{"formula": "ReWS₂Se₂", "sg": "P6̄m2", "xc": "optB88-vdW", "electronic density of states near the Fermi level (within about 0.2 eV) [states/eV per atom]": 0.492, "degree of spin polarisation around EF [%]": 3.64, "largest local spin magnetic moment μ_spin [μ_B]": 0.243}
{"formula": "ordered Sn₀.₂Si₀.₈C", "sg": "P3m1", "case": "biaxial ε∥ = -0.75%, (0001) plane", "xc": "DFT (PBEsol)", "a-axis lattice constant [Å]": 3.152, "c [Å]": 13.08, "ρ_calc [g/cm3]": 4.295, "average nearest-neighbor distance [Å]": 1.898, "shortest Si–neighbor distance in the first coordination shell [Å]": 1.841, "maximum distance from Si to its first-shell neighbors [Å]": 1.922}
{"formula": "ordered Mg₀.₅Zn₀.₅O", "sg": "Pmn2₁", "xc": "rigid-ion Morse (force field)", "modulus of rigidity (Hill average) [GPa]": 34.21, "isotropic Young's modulus in the Voigt–Reuss–Hill (VRH) scheme [GPa]": 94.57}
{"formula": "TiSiC₂", "sg": "P6₃mc", "case": "sheared by +1.12% between the [11̄00] and [0001] axes", "xc": "DFT (PBEsol)", "electron effective mass m* [m_e]": 0.36}
{"formula": "zinc-blende GaAs", "sg": "F4̄3m", "xc": "GW (G0W0@PBE)", "theoretical lowest direct bandgap [eV]": 0.963, "expt.": "band gap 1.42 eV (298 K, direct)"}
{"formula": "IrAl₂", "sg": "P4/mmm", "case": "+1.5% strain applied along the [110] axis", "xc": "DFT (PBEsol)", "remark": "without LO-TO splitting", "highest-frequency Γ mode without LO–TO splitting [cm^-1]": 382}
{"formula": "Al₃PSb₂", "sg": "Imm2", "xc": "r²SCAN+D3(BJ)", "modulus of rigidity (Hill average) [GPa]": 38.00, "isotropic Young's modulus in the Voigt–Reuss–Hill (VRH) scheme [GPa]": 95.90, "VRH Poisson's ratio": 0.262, "empirical Vickers hardness estimate [GPa]": 5.737, "longitudinal wave velocity of the polycrystalline aggregate [km s⁻¹]": 5.559}
{"formula": "LiMgZnMn₃O₈", "sg": "R3m", "xc": "DFT (PBEsol)", "electronic density of states near the Fermi level (within about 0.4 eV) [states/eV per atom]": 0.237, "degree of spin polarisation around EF [%]": -80.32, "largest local spin magnetic moment μ_spin [μ_B]": 2.198}
{"formula": "WMo₂CrN₄", "sg": "P3̄m1", "xc": "revPBE", "electronic density of states near the Fermi level (within about 0.2 eV) [states/eV per atom]": 0.487}
{"formula": "wurtzite AlN", "case": "-2.4% strain along the [112̄0] axis, no transverse cell relaxation", "xc": "PBE+D3(BJ)", "mh* (harmonic average over directions) [m_e]": 0.700, "ΔE vs. the undeformed cell [meV/atom]": 7.155, "applied uniaxial stress (σ > 0 for tension) [GPa]": -9.389}
{"formula": "Ir3NiSi8", "sg": "R-3m", "xc": "DFT (PBEsol)", "ρ_calc [g/cm3]": 8.077, "average nearest-neighbor distance [Å]": 2.410, "a-axis lattice constant [Å]": 3.953, "c [Å]": 39.20, "average distance from the Ir site to its 8 nearest neighbors [Å]": 2.448}
{"formula": "IrNi₄Si₁₀", "sg": "Immm", "xc": "PET-OMat-S (machine-learned potential)", "remark": "without LO-TO splitting", "highest-frequency Γ mode without LO–TO splitting [cm^-1]": 405}